Simulation summary

the reaction SiHN(C(CH3)(NCH3))(CH3)* → Me-amd* + SiH* on Ni/Si-terminated NiSi(010) (axes b < a < c) (Me-amd: N,N'-dimethylacetamidinate) was studied in r2SCAN+rVV10//rev-vdW-DF2 (remark: not checked against measurements), where its energy of reaction with all species adsorbed separately equals -0.59 eV.
An In atom (neighbours O at 2.17, 2.24, 2.24, 2.24 and 2.31 Å; nearest metal Ga at 2.96 Å; 1.95 Å from the defect) with the most spin in its sphere at an O vacancy with one H 3.2 Å away (charge 0; as H on metal; the missing O was bonded to 4 In; the metals nearest to the vacant site are In at 1.9 Å, In at 2.0 Å, In at 2.4 Å, In at 3.8 Å and In at 3.8 Å) in amorphous In-Ga mixed oxide with a molar In-to-Ga ratio of 3:1 was studied in r²SCAN (remark: not checked against measurements; a learned potential made the glass; it may ionize in a larger cell; this method's Ga and In couplings were 30 to 70% too small in two measured radicals; the isotropic part lacks core polarization; this form is never the stable one in HSE06), where its isotropic hyperfine constant A$_{iso}$ of ¹¹⁵In equals 3933 MHz, its weakest principal hyperfine coupling to the indium-115 nucleus equals 3871 MHz, its ¹¹⁵In HFCC (intermediate-magnitude principal component) equals 3873 MHz and its ¹¹⁵In A-tensor principal value (largest by absolute value) equals 4055 MHz.
The band of the antisymmetric deformation of CH3 bonded to Si (mixed with the antisymmetric deformation of CH3 bonded to N; 6 modes per cell) at the reacting site after the step SiMe3(NMe2) → SiMe3* + NMe2* on bare Ag(111) surface (supercell cross-section 1.2 nm²) was studied in r2SCAN+rVV10 (remark: not checked against measurements; the product may have lower forms), where its infrared intensity per cell for polarization perpendicular to the surface equals 3.3 km/mol.
Within PBEsol + Kubo-Greenwood, randomly distributed substitutional Re on Cu sites in copper (No. 225) (concentration of 2.9 per 100 host sites, no thermal vibrations, isotropic average) is found to have a residual electrical resistivity of 37.6 micro-ohm cm and a residual electrical resistivity normalized by defect concentration of 13 μΩ cm per % of sites.
Within r²SCAN, a Zn atom (bonded to 4 O; 3.39 Å from the defect) at an O vacancy holding two H (charge +2; as one H on metal and a hydroxyl; the missing O was bonded to 4 In; nearest metals In at 1.9 Å, In at 2.0 Å, In at 2.4 Å, In at 2.6 Å and In at 3.3 Å) in amorphous In-Zn mixed oxide with a molar In-to-Zn ratio of 2:1 (remark: not checked against measurements; a learned potential made the glass; includes a lasting rearrangement of the glass; without the cell's charged background, about 0.2 eV higher per unit of positive charge; with the core hole its sign may differ) is found to have an initial-state chemical shift of the Zn 1s binding energy from its mean in the defect-free film of 0.02 eV and a Zn 1s binding energy shift in the initial-state approximation, relative to the same atom without the defect of 0.06 eV.
Within r2SCAN-D4//ωB97X-D3(BJ), the gas-phase oxidative addition Rh(C2H4)(acac) + GeH4 → RhH(C2H4)(GeH3)(acac) (acac: acetylacetonate) (remark: the same calculation in ωB97M-V missed its lab check on transition metals' reaction enthalpies; the bond is only partly broken in the product) is found to have a heat of reaction ΔH at 298 K of -162.6 kJ/mol.
Interstitial As in wurtzite BeO (P63mc) (charge +3, no free-carrier scattering, averaged over directions) was studied in HSE06 (partly with r2SCAN force constants) + T-matrix and Boltzmann transport (remark: the same calculation in r2SCAN missed its lab check on dopants that give free carriers; the defect's scattering is probably a little low), where its lattice thermal conductivity (LTC) with 1 × 10^17 defects/cm^3 at T = 300 K equals 381 W/m·K, its lattice component of the thermal conductivity at 300 K with 1 × 10¹⁸ defects per cm³ equals 366 W/m·K, its lattice thermal conductivity at 300 K for a defect concentration of 1 × 10¹⁹ cm⁻³ equals 272 W/m·K, its κ$_{latt}$(300 K) at a defect concentration of 1×10²⁰ cm⁻³ equals 97.4 W/m·K and its 300 K lattice thermal conductivity at a defect density of 1E21 cm-3 equals 25.3 W/m·K.
Zn on Zr's site in amorphous Zr41Si11N48 (mean over sites) was studied in RPBE on r2SCAN geometries (remark: not checked against measurements; a learned potential made the glass), where its substitution energy relative to bulk Zn and bulk Zr equals 3.03 eV.
the bond-breaking step CH$_3$CH$_2$I* → CH$_2$CH$_2$I* + hydrogen adatom on iridium (111) with a preadsorbed CO density of 7.8 nm⁻² (cell cross-section 1.03 nm^2) was studied in harmonic transition-state theory on RPBE//rev-vdW-DF2 (remark: the layer rearranges into a higher form than its reference, and a lower one may exist; the barrier may be too high, as the path starts above the reactants' lowest state), where its log10 of the reverse rate constant in s⁻¹ at 300 °C, per site at unit coverages equals 4.5.
an adlayer of iPr-amd on Al-terminated Ni2Al3(10-11) (1.93 nm² cell, iPr-amd: N,N'-diisopropylacetamidinate) was studied in r2SCAN+rVV10//rev-vdW-DF2 (remark: not checked against measurements; a forced packing, past saturation), where its adsorbate formation energy, averaged over all adsorbates at 2.6/nm², with respect to CH$_4$(g), NH$_3$(g) and H$_2$(g) equals 6.69 eV.
an N vacancy with added 2 F near the interface of pseudomorphic Al0.25Ga0.75N on GaN(0001) (at a depth of 1.6 Å in GaN, measured from interface 1 between its Ga face (0001) and Al$_{0.25}$Ga$_{0.75}$N) was studied in HSE06 (remark: one site in one model; not checked against measurements), where its total detachment energy of 2 F to free atoms at unchanged charge state +1 equals 8.13 eV, its binding energy relative to 2 atomic F (positive if bound), E$_F$ = 0 at the GaN VBM equals 7.22 eV, its E$_{bind}$ (positive = bound) referenced to 2 F atoms in vacuum, E$_F$ = (E$_{VBM}$ + E$_{CBM}$)/2 of GaN equals 8.13 eV and its dissociation energy into 2 free F atoms, Fermi level at the CBM of GaN equals 7.93 eV.
The reaction Br(g) → Br(surface) on Br-covered InP(110) at a coverage of 4.1 Br atoms/nm², starting from the clean surface (1.47 nm^2 surface supercell) was studied in RPBE//r2SCAN+rVV10 (remark: r2SCAN+rVV10 missed its lab check on metals; a rebuilt layer, which a real surface needn't reach), where its ΔE$_r$ averaged over coverage from 0 to this value equals -2.42 eV.
Within rev-vdW-DF2, the band of the rock of CH3 bonded to Si (mixed with the Si-O stretch of OH bonded to Si; the highest in wavenumber of 3 such; 3 modes per cell) at the reacting site after the step O-H* + SiMe3(NMe2) → O-SiMe3* + HNMe2 on OH-terminated 4H-SiC(0001) (one OH per surface Si atom) (supercell cross-section 1.0 nm²) (remark: an idealized termination; the product may have lower forms) is found to have an intensity-weighted mean harmonic frequency of 831 1/cm.
beryllium-doped ZrO$_2$ in the polar Pca2_1 phase, Be on 3.12% of cation sites with compensating V_O on 1.56% of O sites ((111)-oriented film at -2% epitaxial strain, biaxial, one Zr$_{31}$BeO$_{63}$ special quasirandom structure, uniform switching through the t-phase) was studied in LDA (remark: not checked against measurements), where its switching barrier E$_b$ equals 18.1 meV per formula unit, its ΔE between final and initial polarization states, E$_{final}$ − E$_{initial}$, with dopants kept on their original sites equals -3.5 meV per formula unit and its spontaneous polarisation along c, taken as half the switched charge equals 55.3 μC/cm2.
an O vacancy with added H near the interface of monoclinic HfO$_2$(001) on amorphous SiO$_2$ (z = 0.8 Å into m-HfO$_2$, with z = 0 at interface 2) was studied in r²SCAN (remark: one site in one model; the passivant doesn't stay bonded at the defect; includes a wider rearrangement of the stack; its depth differs with its charge; the same calculation in HSE06 missed its lab check), where its ε(+3/+1) − E$_{VBM}$ (monoclinic HfO$_2$) equals 2.21 eV.
The band of the O-H stretch of hydrogen-bonded OH bonded to Si (one mode per cell) at the reacting site before the step O-H* + O-Ru(C5H5)* → (O)2Ru* + CpH (earlier: RuCp2 binds at O-H and loses Cp as CpH) on a-SiO$_2$ terminated by OH at an areal density of 4.1 nm⁻² (supercell cross-section 1.5 nm²) was studied in PBEsol (remark: not checked against measurements; one small patch, and a learned potential made the glass), where its infrared intensity per cell for polarization perpendicular to the surface equals 11 km/mol.
Within RPBE//rev-vdW-DF2, the reaction AlH3(N(CH3)3)* → AlH2(N(CH3)3)* + H* on Al-terminated γ-TiAl(110) precovered with 3.7 N(CH3)2 per nm² (cell cross-section 1.37 nm^2) (remark: the layer rearranges into a higher form than its reference, and a lower one may exist) is found to have an apparent activation energy relative to the gas-phase reactant of 0.30 eV and a transition-state energy relative to that on the clean surface, both referenced to the gas phase of 1.04 eV.
Within PBEsol on r2SCAN geometries, vacancy-mediated osmium diffusion in molybdenum monocarbide (No. 187) (substitutional on the Mo site, paired with V_Mo) (remark: not checked against measurements; activation energies built on it missed their lab check) is found to have an E$_m$ along [001] of 3.55 eV, an upper-bound activation energy for migration in three dimensions of 4.36 eV and a maximum saddle-point energy of the dopant-moving jumps, with the lowest dopant–vacancy pair as zero of 2.89 eV.
a bilayer of GaSe-type In2SSe (S-In-In-Se from the bottom) in AbbA CbbC stacking (site order: bottom to top, uppercase = anion) was studied in HSE06 on r2SCAN+rVV10 geometries (remark: not checked against measurements), where its calculated bandgap equals 2.02 eV.
Within binary-encounter-Bethe (BEB) theory on G0W0 levels//ωB97X-D3(BJ), gaseous hmds (name: bis(trimethylsilyl)aminyl radical) (remark: not checked against measurements) is found to have a total EI cross section (10 eV) of 0.0999 Å², a total EI cross section (12 eV) of 0.860 Å², a total EI cross section (15 eV) of 3.65 Å², a total EI cross section (20 eV) of 10.5 Å², a total EI cross section (30 eV) of 20.0 Å² and a total EI cross section (50 eV) of 27.1 Å².
Within PBEsol, RP-phase Ba$_4$Hf$_3$O$_{10}$ ((001) film at -2% biaxial strain, space group Cmce, the ideal Ruddlesden-Popper cell's axes a ≤ b, single domain at 0 K and fixed strain) (remark: not checked against measurements) is found to have an effective out-of-plane k value over ±1 MV/cm of 28.7, an electric-field-induced polarisation normal to the film plane at 1 MV/cm of 2.45 μC/cm2 and an energy-storage density W at 1 MV/cm normal to the film of 1.23 J/cm³.
Within HSE06 ΔSCF on r2SCAN+rVV10 geometries, a C atom (bonded to H and 2 C; one of 2 alike) of intact adsorbed thiophene on clean monoclinic HfO$_2$($\bar{1}$11) surface (adsorbed at a surface density of 0.76 × 10¹⁴ per cm²) (remark: its lab check passed, but had no case like this) is found to have an E$_B$(C 1s) (adsorbate-free surface E$_{vac}$ = 0, calibrated to one experimental line) of 290.36 eV.
Within harmonic transition-state theory on RPBE//rev-vdW-DF2, the reaction Mo((CH3)3CN)2Cl2* → Mo(CH3C(CH2)(CH3)N)((CH3)3CN)Cl2* + H* on Mo(110) precovered with 9.1 CO per nm² (cell cross-section 1.75 nm^2) (remark: the surface itself rearranges; the layer rearranges into a higher form than its reference, and a lower one may exist; it may split as it lands; a ligand has nearly left the adsorbed molecule; may be too fast, as any rise to the separated fragments isn't counted; the reactant is unbound in this method, so this means little) is found to have a log10 of the forward rate constant in s⁻¹ at 200 °C of 4.2, a log10 of the forward rate constant in s⁻¹ at 300 °C of 5.8 and a log10 of the forward rate constant in s⁻¹ at 400 °C of 6.9.
Within HSE06 ΔSCF, an O atom (bonded to 1 Si at 1.62 Å and 1 Al at 1.70 Å with an angle of 136°; bonded to the added Al; at the Si/SiO2 interface at the channel's upper face) at a Si dangling bond (backed by two Si and one O) with Al in place of the Si (charge 0; 0.7 Å into the Si from the Si/SiO2 interface at the channel's upper face) in a stack of HfO$_2$/SiO$_2$ (IL)/Si(001) (remark: atoms' shifts narrowly missed their lab check; one small model of the interface) is found to have a change in the same atom's O 1s binding energy on introducing the defect of -0.63 eV.